Calculations on K2MnCl4Br2 in I4/mmm with DD-r²SCANH yield a calculated energy band gap of 1.9 eV.
With r²SCAN-L, we obtain for AlZn5Ag2 in Pbam, #55 a calculated energy band gap of 0.0 eV.
With LDA, we obtain for PdPtFe6 in Fm-3m, #225 a calculated energy band gap of 0.0 eV.
Calculations on ordered SrMn2Sn0.5Si1.5 in Amm2, #38 with BEEF-vdW yield a calculated energy band gap of 0.0 eV.
Calculations on La3CuZn2CdSi2 in Amm2 (on the lattice of Sc3CuZn2CdSi2) with PBEsol yield a calculated energy band gap of 0.0 eV.
With SCAN, we obtain for Ta2CrZn in P4/mmm a calculated energy band gap of 0.0 eV.
Calculations on Al2Ga4AsSb5 in C2, #5 with HSE06 yield a calculated energy band gap of 1.1 eV.
With HSE06, we obtain for ordered Cs0.5Rb1.5PBr5 in Pmm2, #25 a calculated energy band gap of 3.2 eV.
With r²SCAN, we obtain for ordered Ga0.4Al0.6As0.2Sb0.8 in Cm, #8 (uniaxial [010] strain of +2%, laterally clamped) a calculated energy band gap of 0.7 eV.
With DD-r²SCANH, we obtain for C6F4I2 in P21/c (-2% biaxial strain in the (001) plane) a calculated energy band gap of 5.6 eV.
Calculations on Ag2LuLaO6 in R32, #155 with HSE06 yield a calculated energy band gap of 0.0 eV.
With LDA, we obtain for Ni2RuSi2 in I4/mmm, #139 a calculated energy band gap of 0.0 eV.
With evGW0@r²SCAN, we obtain for CdH12TeO9 in R3, #146 (using the MgH12TeO9 cell parameters) a calculated energy band gap of 6.8 eV.
Calculations on Al3Ru3WTi in Pmm2, #25 with PBEsol yield a calculated energy band gap of 0.0 eV.
With HSE06, we obtain for Rb3VTe4 in I-43m (on the lattice of K3VTe4) a calculated energy band gap of 1.4 eV.
With DSH, we obtain for C14H8ClNO2 in P212121, #19 (pressure: 4.5 GPa) a calculated energy band gap of 3.4 eV.
With HSE06, we obtain for Al4Ni2PtIr in I4mm, #107 (uniaxial [110] strain of +3%, laterally clamped) a calculated energy band gap of 0.0 eV.
Calculations on Mo13Cu3 in Amm2, #38 ([100]–[001] shear strain: +0.75%) with PBEsol yield a calculated energy band gap of 0.0 eV.
With r²SCAN, we obtain for SnRh in Pnma, #62 (+1.2% biaxial strain parallel to (100)) a calculated energy band gap of 0.0 eV.
Calculations on Pd3PtNb2 in Pmm2, #25 with HSE06 yield a calculated energy band gap of 0.0 eV.
Calculations on HgZn2Te3 in P1, #1 with r²SCAN+D3(BJ)+SOC yield a calculated energy band gap of 0.4 eV.
With MS2, we obtain for In3Ta2Sc in Cmmm, #65 a calculated energy band gap of 0.0 eV.
Calculations on ordered Sn0.5Ge0.5S0.5Se1.5 in P21/m, #11 (under biaxial strain of +4.5% in the (100) plane, other dimensions fixed) with optPBE-vdW (remark: doubtful: the gap is so narrow that the bands may be crossed or inverted) yield a calculated energy band gap of 0.1 eV.
Calculations on ZnCs2S2 in Ibam, #72 with HSE06 yield a calculated energy band gap of 3.7 eV.